1. calcium ferrite-type Al2CaO4 [Pnma, no. 62]: DFT (PBEsol) lowest optical phonon at the zone centre (negative if imaginary) 143.2 cm⁻¹, mean electronic relative permittivity 3.604, long-wavelength refractive index (mean over directions) 1.898 [measured: Al2CaO4 (P21/c): refractive index = 1.643 (at 589 nm)]
2. InAlTe3 [P21/m], +3.6% shear strain between [010] and [001]: r2SCAN+D3(BJ) lowest optical phonon at the zone centre (negative if imaginary) 20.24 cm⁻¹
3. Hg4Se3Te [R3m, no. 160], +1.2% biaxial strain in the (11-20) plane: Stillinger-Weber (force field) lowest optical phonon at the zone centre (negative if imaginary) 28.67 cm⁻¹
4. MnAlGe [I4mm]: DFT (r2SCAN) lowest optical phonon at the zone centre (negative if imaginary) 226.9 cm⁻¹